TiN(111), with a full layer of O in the places of the next N, and H on one O in three, band of the antisymmetric Ti-O stretch of OH bonded to three Ti (mixed with the antisymmetric Ti-O stretch of O bonded to Mo and three Ti; 5 modes per cell) at the reacting site after the step O-H* + MoO2Cl2 → O-MoO2Cl* + HCl, 0.9 nm² cell by PBEsol (remark: an idealized termination; the product may have lower forms) -> mean length of the bonds involved in the stretch 2.110 Å
3C-silicon carbide, substitutional Ga impurity at the Si site, 3C polytype, charge 0, spin 1/2, about C3v symmetry, nucleus: Ga with 4 C at 1.98 to 2.11 Å, part of the defect, 2.11 Å from the atom with the most spin by HSE06 (remark: the isotropic part lacks core polarization) -> smallest-magnitude principal value of the ⁶⁹Ga hyperfine tensor -93.2 MHz, ⁶⁹Ga principal hyperfine coupling constant (second largest in magnitude) -183 MHz, ⁶⁹Ga A-tensor eigenvalue of largest magnitude -183 MHz
bare Ni(111) slab, C atom (in C5MoO5; bonded to O and Mo, and to 3 Ni of the surface; one of 3 alike) of reacted Mo(CO)6 (split into C5MoO5 (on Ni) and CO (on Ni)), areal coverage of 1.20 per square nanometer by RPBE ΔSCF on r2SCAN+rVV10 geometries (remark: its lab check passed, but had no case like this; other products may be lower) -> C 1s BE (vs. EF, one-point calibration to experiment) 285.18 eV
luzonite Ga0.75Al0.25As in P-43m, substitutional C impurity at the Al site, chemically ordered alloy by G0W0@r2SCAN + r2SCAN relaxation energies (remark: a charge may not be stable; not converged with the cell's size; not checked against measurements) -> (1+/0) charge transition level above the VBM 1.35 eV, (0/1-) charge transition level above the VBM 1.38 eV
a-In–Ga–Zn–O with cation ratio In:Ga:Zn = 3:2:1, O atom (bonded to 2 Ga and 1 Zn; 3.01 Å from the defect) at an O vacancy (charge +2; the missing O was bonded to 1 In, 1 Ga and 2 Zn; nearest metals In at 2.2 Å, Zn at 2.3 Å, Ga at 2.5 Å, Zn at 2.6 Å and In at 3.6 Å) by LAK on r2SCAN geometries (remark: such values missed their lab check; a learned potential made the glass; includes a lasting rearrangement of the glass) -> NQCC C_Q for ¹⁷O 5.71 MHz
interstitially incorporated Ag in amorphous Al3O3N, in the 0 charge state, mean over the most stable site of each cell by DD-PBE0 on r2SCAN geometries (remark: not checked against measurements; a learned potential made the glass) -> solution energy relative to a free Ag atom 0.68 eV
RuCl2(CO)3* + BH2* → RuCl(CO)3* + BH2Cl* on Ru(0001) by harmonic transition-state theory on r2SCAN+rVV10//rev-vdW-DF2 (remark: the same calculation in rev-vdW-DF2 missed its lab check on barriers; a ligand is bound by another atom than usual; only an estimate, as no saddle converged) -> log10(k_rev/s⁻¹) at 300 °C, per site at unit coverages 5.3
F-covered AlN(0001) (3 F per 4 topmost Al), N atom (bonded to H and 2 C, and to Al of the surface; donating 2 H bonds to F) of intact adsorbed HNMe2, areal coverage of 1.00 per square nanometer by r2SCAN on r2SCAN+rVV10 geometries (remark: the slab has an unscreened polarization field; a bond of the surface opens) -> ground-state q_Bader(N) -1.36 e, final-state Bader charge of N, including the core-hole charge -1.29 e, Bader electrons gained by the adsorbate upon core-hole creation (overestimates the charge transfer) 0.17
gas-phase dissociative ionization e⁻ + CrO2Et2 → CrO2Et + C2H5⁺ + 2 e⁻ by B2GP-PLYP-D3(BJ)//ωB97X-D3(BJ) (remark: not checked against measurements; the double hybrid and the other functionals disagree; spin-contaminated) -> thermodynamic energy threshold E_thr at 0 K 11.12 eV
(101) α-cristobalite SiO2 bearing 4.9 Si-H bonds per nm², etch step (*O)3SiH + HF(g) + H2O(g) → (*O)2SiHF + *OH + H2O(g) (HF breaking the Si-O back bond, with H2O as the proton's relay), simulation box with 1.63 nm² in-plane area by transition-state theory on RPBE//r2SCAN+rVV10 (remark: r2SCAN+rVV10 missed its lab check on barriers) -> log10(k/s⁻¹) for barrier crossing from the adsorbed state at 25 °C -7.7
gaseous Sn(NMe2)4, name: tetrakis(dimethylamido)tin (TDMASn) by binary-encounter-Bethe (BEB) theory on G0W0 levels//ωB97X-D3(BJ) (remark: this method missed its lab check) -> maximum total ionisation cross section by electron impact 39.1 Å²
magnesium oxide in Fm-3m, substitutional As impurity at the Mg site, zero net charge, N↑ − N↓ = 1 by r²SCAN -> smallest eigenvalue of the on-site force-constant matrix of As 7.6 eV/Å², intermediate principal value of the onsite force-constant tensor Φii of the arsenic atom 7.6 eV/Å², maximum principal value of the onsite force-constant tensor Φii of the arsenic atom 18.1 eV/Å²
HfO2 in P42/nmc, Co on Hf's site by DD-RSH-CAM (remark: not converged with the cell's size; less sure for a partly filled d or f shell; an unsure finite-size correction; this method missed its lab check) -> (7+/4+) charge transition level above the VBM 2.03 eV, (7+/4+) charge transition level below the CBM 5.32 eV
reaction Al(dmap)(CH3)2* → Al(CH3)2* + dmap* on Al/Cu-terminated θ-CuAl2(101), dmap: 1-dimethylamino-2-propoxide by rev-vdW-DF2 (remark: this method missed its lab check; DFT didn't follow the whole path) -> activation energy (Ea) relative to the adsorbed reactant state 0.79 eV, apparent activation energy relative to the gas-phase reactant -0.68 eV
amorphous In-Zn oxide (In:Zn = 1:2), H atom (neighbours Zn at 1.63 Å (which has 3 O), Zn at 1.69 Å (3 O), Zn at 2.20 Å (3 O); nearest O at 2.74 and 2.77 Å) at an O vacancy holding one H (charge -1; as H on metal; the missing O was bonded to 4 Zn; nearest metals Zn at 1.8 Å, Zn at 1.8 Å, Zn at 2.0 Å, Zn at 2.1 Å and Zn at 2.9 Å) by LAK on r2SCAN geometries (remark: such values missed their lab check, which had only other elements; a learned potential made the glass; it may ionize in a larger cell; metals trap two of the electrons, and in HSE06 such forms are almost never as stable as charge +1) -> ²H quadrupole coupling C_Q (eQV_zz/h) 0.058 MHz, η (EFG) 0.70
O-site vacancy in 5:1 In:Si amorphous oxide (cation atomic ratio) by DD-PBE0 (remark: a learned potential made the glass; not checked against measurements; in r2SCAN it would probably ionise first at most sites; a larger cell would probably lower r2SCAN's barrier at most sites) -> σ over sites of the lowest single-hop barrier for vacancy migration, charge 0 0.60 eV
gaseous Ta(NtBu)(NEtMe)2, name: (tert-butylimido)bis(ethylmethylamido)tantalum by binary-encounter-Bethe (BEB) theory on G0W0 levels//ωB97X-D3(BJ) (remark: not checked against measurements) -> total electron impact ionisation cross-section at 8 eV 0.326 Å², total electron impact ionisation cross-section at 10 eV 1.77 Å², total electron impact ionisation cross-section at 12 eV 3.59 Å², total electron impact ionisation cross-section at 15 eV 8.28 Å², total electron impact ionisation cross-section at 20 eV 18.0 Å², total electron impact ionisation cross-section at 30 eV 31.6 Å²
clean NiSi(010) surface (indexed in Pnma with b as the shortest axis), I atom (bonded to Si, and to 2 Ni of the surface) of intact adsorbed SiI4, areal coverage of 0.89 per square nanometer by r2SCAN ΔSCF on r2SCAN+rVV10 geometries (remark: not checked against measurements; the thin slab distorts; the surface is metastable, as it has a lower form; partly dissociated, with a bond stretched by over 18%; at best metastable, as a reacted form is lower) -> ΔBE(I 3d5/2) vs. I bonded to Si in SiI4(g) (adsorbate-free surface work function Φ added) -2.35 eV, I 3d5/2 BE shift, initial-state part (adsorbate-free surface WF added, reference: I bonded to Si in gas-phase SiI4) 0.24 eV, I 3d5/2 BE shift due to final-state effects, referenced to I bound to Si in SiI4 vapor (WF of the adsorbate-free surface added to the BE) -2.59 eV
IGZO in P2/m, substitutional Li impurity at the Zn site complexed with an interstitial F atom, cation-ordered structure, total magnetic moment 1 μB for q = -1 and 0 μB for q = -2 by HSE06 (remark: the pair isn't bound at some charges) -> (1-/2-) charge transition level above the VBM 1.53 eV, (1-/2-) charge transition level below the CBM 1.49 eV
ordered In0.25Al0.75P in P-43m, substitutional Sb impurity at the In site, chemically ordered alloy by DD-RSH-CAM -> maximum stable charge state, q_max 2 e, lower end of the stable charge-state range -1 e
a-In–Ga–Zn–O with cation ratio In:Ga:Zn = 10:1:1, In atom (with a share of the trapped electrons; neighbours O at 2.20, 2.29, 2.30, 2.37 and 2.38 Å; nearest metal Ga at 2.80 Å; 2.0 Å from the defect) at an O vacancy with one H 3.3 Å away (charge -1; as H on metal; the missing O was bonded to 2 Ga and 1 Zn; the metals nearest to the vacant site are Ga at 1.6 Å, In at 2.0 Å, Ga at 2.2 Å, Zn at 3.3 Å and In at 3.7 Å) by LAK ΔSCF on r2SCAN geometries (remark: not checked against measurements; a learned potential made the glass; it may ionize in a larger cell; metals trap two of the electrons, and in HSE06 such forms are almost never as stable as charge +1; includes a lasting rearrangement of the glass; without the cell's charged background, about 0.2 eV higher per unit of positive charge) -> In 3d chemical shift in binding energy, referenced to the average of all In sites in the defect-free film -0.19 eV
polar orthorhombic (Pca21) ZrO2 with Y on 3.12% of the cation sites, Gd on 3.12% of the cation sites and compensating vacancies on 1.56% of the O sites, stress-free, one quasi-random Zr30YGdO63 cell by HSE06 -> direction-averaged clamped-strain static permittivity 25.1, long-axis (a) static dielectric constant, strain-clamped 21.0, low-frequency dielectric constant along [010], clamped cell 26.4, low-frequency dielectric constant along [001], the polar axis, at constant strain 28.0
chlorinated α-Al2O3 (0001), terminal Cl at 5.1 nm⁻², bridging OH at 5.1 nm⁻², C atom (in C9H24HfN3; bonded to 3 H and C; one of 3 alike) of the adsorbed product of the step O-H* + Hf(NEtMe)4 → O-Hf(NEtMe)3* + HNEtMe, areal coverage of 0.73 per square nanometer by PBEsol ΔSCF on r2SCAN+rVV10 geometries (remark: not checked against measurements; the product may have lower forms) -> C 1s binding energy shift relative to C bonded to 3 H and one C in gas-phase Hf(NEtMe)4 1.02 eV
hydroxylated hexagonal La2O3(0001), with 10.0 OH per nm², surface O atom (bonded to H and 2 La; 0.2 Å above the adsorbate-free surface's top heavy atom) beside reacted XeF2 (split into Xe (with no bond to the surface) and 2 × F (on La)), coverage 0.83 per nm² by r2SCAN on r2SCAN+rVV10 geometries (remark: one of several forms of this termination; the surface is metastable, as it has a lower form; other products may be lower) -> ground-state q_Bader(O) -1.37 e
tetragonal P42/nmc HfO2 co-doped with Gd on 6.25% of cation sites and F on 3.12% of anion sites, unstressed, disorder represented by a single Hf30Gd2O62F2 quasirandom cell by HSE06 on r2SCAN+rVV10 geometries (remark: not checked against measurements; 4f levels left out) -> computed energy band gap (counting any defect levels) 6.2 eV
gaseous InO2, name: indium dioxide by binary-encounter-Bethe (BEB) theory on G0W0 levels//ωB97X-D3(BJ) (remark: not checked against measurements) -> total electron impact ionisation cross-section at 70 eV 7.58 Å², total electron impact ionisation cross-section at 100 eV 7.72 Å², total electron impact ionisation cross-section at 200 eV 6.70 Å², total electron impact ionisation cross-section at 500 eV 4.29 Å², total electron impact ionisation cross-section at 1000 eV 2.70 Å²
rutile GeO2 in P42/mnm, As on Ge's site, net spin 1 μB at charge 0 and 0 μB at charge -1 by HISS (remark: one charge is never the lowest (negative U); such values missed their lab check) -> vertical photoionization energy for electron emission from charge state -1 2.33 eV, vertical emission energy for radiative hole capture at charge state -1 2.71 eV
AlOs in Pm-3m, Mo dissolved, rich limits from the elemental reference phases or the onset of spontaneous vacancy formation, neglecting secondary compound phases by RPBE on r2SCAN geometries (remark: the same calculation in r2SCAN missed its lab check; this route is in doubt) -> Q (V_Os mechanism, equilibrium, Os-rich, from the most stable site) 4.82 eV, equilibrium activation energy for diffusion by the Os vacancy mechanism, relative to its most stable site (Al-rich limit) 3.06 eV
the gas-phase dissociative ionization e⁻ + RuH(hfac)(CO)2 → RuH(CO)2 + hfac⁺ (rearranged) + 2 e⁻, hfac: hexafluoroacetylacetonato by PBE0-D3(BJ)//ωB97X-D3(BJ) (remark: not checked against measurements) -> thermodynamic energy threshold E_thr at 0 K 14.77 eV
O-site vacancy in 5:1 In:Sb amorphous oxide (cation atomic ratio), site mean by HISS (remark: a learned potential made the glass; leaves out levels buried in the valence band, so may be too shallow; some of its traps are shallow in r2SCAN, and may ionise in a larger cell) -> position of the filled Kohn-Sham defect state relative to the CBM, q = 0 -1.49 eV
polar Pca2₁ Hf0.5Zr0.5O2 with cation-site fractions of 6.25% Y and 6.25% P, zero stress, single Hf14Zr14Y2P2O64 SQS, homogeneous polarization switching via Pbcm, O ions crossing the cation planes by PBEsol (remark: not checked against measurements) -> ferroelectric switching barrier 149.9 meV per formula unit, total energy change on polarization reversal with the dopant configuration frozen 8.0 meV per formula unit, Psp (half the switching charge along c) 81.1 μC/cm²
P-4m2 InAlP2 with 6.8×10²⁰ Zn atoms/cm³ occupying 6.25% of the In positions, periodically doped ordered alloy, neutral impurities, r2SCAN cell parameters from before doping, excluding SOC by TASK on r2SCAN geometries (remark: not checked against measurements) -> band velocity at the Fermi surface normalized to the undoped band's (corrected for the dopant array's band folding) 0.98, unfolded spectral weight at the Fermi wave vector kF 95 %, Zn band character at EF 3.0 %, pre-doping band weight on the replaced atom at EF 1.0 %